Simulation summary

crystal; system; method; result
the intermediate in the aqueous cleavage of the Si-O bond of Si(OH)3-OSi(OH)F2 (a cluster model of SiO2) by water; "3 further explicit waters, in pure water, associative path; at this point: adduct"; B3LYP-D4/C-PCM; Si-O distance (bond to the leaving group) 1.788 Å
first transition state in the aqueous cleavage of the Si-O bond of Si(OSiH3)(CH3)2-OSiH3 (a cluster model of a low-k organosilicate) by HF2⁻; "3 further explicit waters, etchant at 1 mol/L, associative path; at this point: Si-F forms"; B3LYP-D4/C-PCM; "Si-O distance (bond to the leaving group) 1.689 Å; magnitude of the imaginary frequency 112 cm-1; Si-F distance (forming bond) 2.264 Å; angle between the forming bond and the bond to the leaving group 80 degrees"
second transition state in the aqueous cleavage of the Si-O bond of Si(NHSiH3)2(OH)-OSiH3 (a cluster model of silicon oxynitride) by H3PO4; "3 further explicit waters, etchant at 1 mol/L, associative path; at this point: H transfer"; B3LYP-D4/C-PCM; "Si-O distance (bond to the leaving group) 1.652 Å; magnitude of the imaginary frequency 906 cm-1"
1st TS of Si-O scission in SiO₂ wet etching (etchant HF, water solvent, cluster model Si(OSiH₃)F₂-OSiH₃); "3 further explicit waters, etchant at 1 mol/L, associative path; at this point: Si-F forms and 2 H transfers"; B3LYP-D4/C-PCM; "Si-O distance (bond to the leaving group) 1.622 Å; magnitude of the imaginary frequency 223 cm-1; Si-F distance (forming bond) 2.281 Å; angle between the forming bond and the bond to the leaving group 81 degrees"
the second transition state in the aqueous cleavage of the Si-O bond of Si(OH)2F-OSi(OH)3 (a cluster model of SiO2) by OH⁻; "2 further explicit waters, etchant at 1 mol/L, associative path; at this point: Si-O breaks"; B3LYP-D4/C-PCM; "Si-O distance (bond to the leaving group) 2.336 Å; magnitude of the imaginary frequency 128 cm-1"
second transition state in the aqueous cleavage of the Si-O bond of Si(OH)2-O in the ring Si(OH)2O(SiH2O)2 (a cluster model of strained SiO2) by OH⁻; "3 further explicit waters, etchant at 1 mol/L, associative path; at this point: Si-O breaks"; B3LYP-D4/C-PCM; "Si-O distance (bond to the leaving group) 2.248 Å; magnitude of the imaginary frequency 205 cm-1"
1st TS of Si-O scission in SiO₂ wet etching (etchant HF, water solvent, cluster model Si(OH)₂F-OSiH₃); "no further explicit waters, etchant at 1 mol/L, associative path; at this point: Si-F forms and H transfer"; B3LYP-D4/C-PCM; "Si-O distance (bond to the leaving group) 1.602 Å; magnitude of the imaginary frequency 462 cm-1; Si-F distance (forming bond) 2.227 Å; angle between the forming bond and the bond to the leaving group 86 degrees"
the intermediate in the aqueous cleavage of the Si-O bond of Si(OH)-O at a corner of the prism Si6O9, on the edge between its two triangles, whose other corners bear H (a cluster model of SiO2) by H3PO4; "3 further explicit waters, etchant at 1 mol/L, associative path; at this point: adduct"; B3LYP-D4/C-PCM; Si-O distance (bond to the leaving group) 1.669 Å
first transition state in the aqueous cleavage of the Si-O bond of Si(CH2NH2)(OH)2-OSiH3 (a cluster model of a low-k film or a silane's monolayer) by HF2⁻; "3 further explicit waters, etchant at 1 mol/L, associative path; at this point: Si-F forms"; B3LYP-D4/C-PCM; "Si-O distance (bond to the leaving group) 1.674 Å; magnitude of the imaginary frequency 163 cm-1; Si-F distance (forming bond) 2.244 Å; angle between the forming bond and the bond to the leaving group 175 degrees"
first transition state in the aqueous cleavage of the Si-O bond of Si(OH)F2-OH by water; "3 further explicit waters, in pure water, associative path; at this point: Si-O forms"; B3LYP-D4/C-PCM; "Si-O distance (bond to the leaving group) 1.615 Å; magnitude of the imaginary frequency 45 cm-1; Si-O distance (forming bond) 2.347 Å; angle between the forming bond and the bond to the leaving group 87 degrees"
TS2 for Si–O bond cleavage in Si(OH)₂F-OSi(OH)₃ (SiO₂ cluster model) by aqueous NH₂O⁻; "3 further explicit waters, etchant at 1 mol/L, associative path; at this point: Si-O breaks"; B3LYP-D4/C-PCM; "Si-O distance (bond to the leaving group) 2.330 Å; magnitude of the imaginary frequency 170 cm-1"
first transition state in the aqueous cleavage of the Si-O bond of Si(CH3)2(CH2OC(O)(C(CH3)(=CH2)))-OCH3 by acid hydrolysis with H3O⁺; "3 further explicit waters, etchant at 1 mol/L, associative path; at this point: Si-O forms and H transfer"; B3LYP-D4/C-PCM; "Si-O distance (bond to the leaving group) 1.828 Å; magnitude of the imaginary frequency 68 cm-1; Si-O distance (forming bond) 2.381 Å; angle between the forming bond and the bond to the leaving group 176 degrees"